DFT results

We ran r2SCAN+rVV10 on the reaction Zn* + H(Me2amd)(g) → Zn(Me2amd)* + H* (on O) (Me2amd = N,N'-dimethylacetamidinate) at a top Zn atom (originally bonded to 3 O) on adsorbate-free wurtzite ZnO(10-10) (in-plane supercell area: 1.34 nm2) (remark: not checked against measurements) and found that its reaction energy of the ligand's uptake is -2.41 eV.

We ran HSE06 hybrid DFT on a B interstitial defect (B_{i}) in GeAsSe (space group Pnna, no. 52) (remark: a lower state may be missing; the guest may have taken a host atom's site; this method missed its lab check) and found that its transition level above valence band (+1/-1) is 1.57 eV and its transition level below conduction band (+1/-1) is 0.74 eV.

We ran r2SCAN meta-GGA on amorphous Ni50Zr50 with one Zr atom replaced by Ru (site-averaged) (remark: not checked against measurements; a learned potential made the glass; only 2 sites gave a value) and found that its substitution energy (against bulk Ru and bulk Zr) is 0.06 eV.

We ran r2SCAN+rVV10 on HfCl4 adsorbed on bare GaSb(110) (coverage 0.63 per nm², intact) (remark: this method missed its lab check) and found that its adsorption energy (negative if bound) is -0.99 eV.

We ran r2SCAN meta-GGA on an O atom (bonded to 4 Zn; 2.93 Å from the defect) at interstitial H (charge -1; as H on metal; nearest metals Zn at 1.7 Å, Zn at 1.8 Å, Zn at 2.2 Å, Zn at 2.7 Å and Zn at 2.9 Å) in amorphous In-Ga-Zn-O (In:Ga:Zn = 1:1:4) (remark: not checked against measurements; a learned potential made the glass; usually not the lowest form at this charge; without the cell's charged background, about 0.2 eV higher per unit of positive charge; with the core hole its sign may differ) and found that its initial-state O 1s binding-energy shift (relative to its element's mean in the defect-free film) is 0.04 eV and its initial-state O 1s binding-energy shift (relative to the same atom without the defect) is -0.20 eV.

We ran PBEsol ΔSCF on r2SCAN+rVV10 geometries on a Ga atom (bonded to 3 C, and to O of the surface) of intact adsorbed GaEt3 on bare α-Al2O3(0001) (coverage 0.73 per nm²) (remark: its lab check passed, but had no case like this; its calibration, in a metal, may not carry over; at best metastable, as a reacted form is lower) and found that its core-level Ga 2p3/2 binding energy (from the vacuum level of the adsorbate-free surface, calibrated to one measured line) is 1122.16 eV.

When an O atom (bonded to 1 In, 1 Ga and 1 Zn at 1.81 to 2.10 Å) in melt-quenched amorphous InGaZnO4 (quench rate 270 K/ps) (non-defective cell, melt-quench realization 4) is calculated with r2SCAN meta-GGA (remark: such values missed their lab check; a learned potential made the glass), the quadrupole coupling C_Q of ¹⁷O is 3.29 MHz and the field-gradient asymmetry η is 0.39.

We ran DD-r2SCAN on the Te–vacancy pair moving on the Si sublattice in 4H-SiC (path: the lowest for long-range travel within one plane, charge +1) (remark: a rival form or path lies close; the supercell may bias an open shell's anisotropy; not checked against measurements) and found that its lowest principal value of the saddle's elastic dipole less the ground state's orientation average (positive if it expands the crystal) is 7.8 eV, its middle principal value of the saddle's elastic dipole less the ground state's orientation average (positive if it expands the crystal) is 15.3 eV and its highest principal value of the saddle's elastic dipole less the ground state's orientation average (positive if it expands the crystal) is 30.2 eV.

When an O atom (bonded to 3 Ga at 1.80 to 2.01 Å) in amorphous Ga2O3 (defect-free, quenched sample 3) is calculated with LAK on r2SCAN geometries (remark: such values missed their lab check; a learned potential made the glass), the quadrupole coupling C_Q of ¹⁷O is 5.36 MHz.

We ran RPBE on rescaled PBEsol geometries on the step edge parallel to [1-10] between (110) terraces of W (space group Im-3m, no. 229) (unreconstructed, monatomic step, from vicinal (5 5 -2), terrace width 7.9 Å) (remark: such dipoles came out smaller than the few measured ones) and found that its step dipole moment per period (positive if it lowers the work function) is 0.446 D.

When the reaction CuI* + Al* → AlI* + Cu* on Cu(111) is calculated with RPBE//rev-vdW-DF2 (remark: close to its periodic image, so may depend on the cell's size; a lower minimum lies just before the saddle; the top lies below the separated reactants or products), the activation barrier from the separately adsorbed reactants is -0.22 eV.

When Ir thermal ALD process IrCl(CO)3/CH3CH2I/H2 on Ir(111) (doses: 10 Pa for 2 s then 100 Pa for 10 s then 100 Pa for 10 s, with 5 s purges) is calculated with a mean-field microkinetic model on r2SCAN+rVV10//rev-vdW-DF2 (worse than guessing on published processes) (remark: this model missed its lab check; the model has no sink for the precursor's carbon, so any that stays limits growth; no sign that the precursor is stable), the highest temperature of the ALD window (scanned from 50 to 400 °C) is 300 °C.